First-principles data

Within LMBJ, monoclinic CaPdO$_3$ in C2/m, No. 12 is found to have an electron band mass of 2.50 m0.